A H interstitial in Co$_3$MnHf$_2$ in R$\bar{3}$m, No. 166 was studied in r2SCAN, where its binding energy E$_b$ of one inserted H atom equals -0.08 eV, its volume change on inserting one H atom equals 2.9 Å3, its M$_{tot}$(host cell + one H atom) − M$_{tot}$(host cell) equals 0.18 μ_B and its loss of net moment upon insertion of a single hydrogen atom equals -0.18 μ_B. SnBaAs$_2$ in I$\bar{4}$2d, No. 122 was studied in HSE06, where its computed band gap equals 0.89 eV. Within r2SCAN, the (001) facet of Co$_9$Ge$_2$Si in Immm, No. 71 is found to have a surface formation energy of 1.65 J/m^2. CsLaZnTe3 in Cmcm was studied in HSE06, where its computed band gap equals 2.32 eV. Measurements on it find a band gap of 2.12 eV (orthorhombic, approximate). Al2Si34C35O in Pmm2 was studied in r2SCAN, where its formation energy from the elements equals -0.34 eV per atom. The (111) surface of Ti2TcFe in P4/mmm was studied in r2SCAN, where its work function φ equals 4.01 eV. Within r2SCAN with the RPA's correction, Pd$_3$Ti in I4/mmm, No. 139 is found to have a RPA-corrected average energy of a set of vacancies of 1.87 eV. Within HSEsol, KLiS in P4/nmm is found to have a total magnetic moment per atom of 0.00 μB/atom. Within r2SCAN, Ir$_2$MnHf in Fm$\bar{3}$m, No. 225 is found to have a modulus of rigidity of 73 GPa and an E of 196 GPa. ZnV in Cmme, No. 67 was studied in r2SCAN, where its average volume per atom equals 13.5 Å³ per atom. Within r2SCAN, Ti$_{12}$SiN$_{16}$ in I$\bar{4}$3m, No. 217 is found to have a total magnetic moment per atom of 0.00 μB/atom. MoCrO$_3$ in R$\bar{3}$, No. 148 was studied in r2SCAN+U, where its formation energy from the elements equals -2.15 eV per atom. The (101) facet of Nb$_2$Sn$_2$O$_7$ in I$\bar{4}$2d, No. 122 was studied in r2SCAN (remark: perhaps lowered by a distortion), where its surface formation energy equals 0.62 J/m^2. ZnMgGeSeBrCl$_3$ in P3m1, No. 156 was studied in HSEsol, where its formation energy from the elements equals -1.23 eV per atom. Pt$_{56}$IrCo$_{15}$ in C2/m, No. 12 was studied in r2SCAN, where its maximum on-site magnetic moment equals 2.32 μ_B, its magnetisation μ$_{0M}$ equals 0.53 T, its absolute spin polarisation at the Fermi level equals 5 % and its magnetic energy difference ΔE = E$_{other}$ − E$_{FM}$ (lowest-energy other order) equals 15 meV per magnetic atom. Within r2SCAN, the (201) facet of CuKSe$_2$ in P4/mbm, No. 127 is found to have an E$_{vac}$ − E$_{VBM}$ of 3.69 eV. The (111) facet of YBa$_7$F$_{17}$ in F$\bar{4}$3m, No. 216 (differently terminated) was studied in r2SCAN, where its surface formation energy equals 0.39 J/m^2. Na3LiSi3B9 in R-3m was studied in r2SCAN, where its total magnetic moment per atom equals 0.00 μB/atom. Within r2SCAN, Li4TlBiO6 in C2 is found to have a formation energy from the elements of -1.53 eV per atom. Within r2SCAN, ramsdellite TiO$_2$ is found to have a total magnetic moment per atom of 0.00 μB/atom. Within r2SCAN, Pt$_6$CoHf in Fm$\bar{3}$m, No. 225 is found to have a B$_0$ of 243 GPa. Within r2SCAN, AlGaSb$_2$ in I$\bar{4}$2d, No. 122 is found to have a theoretical density of 4.84 g/cm3, an E$_{hull}$ (compound itself excluded from the hull) of 3 meV/atom and a cohesive energy of 3.13 eV per atom. Within an optimally tuned hybrid (PBE-based), K$_2$ZrO$_4$ in Cmcm, No. 63 is found to have a tuned short-range Fock exchange fraction α of 25.8 % and a quadratic spread of the Wannier function used to tune the functional of 1.22 Å². ScMg$_4$Ca$_6$LiS$_{12}$ in C2, No. 5 was studied in a fit to the RPA's screening (on r2SCAN's bands), where its screening parameter μ equals 1.29 Å⁻¹.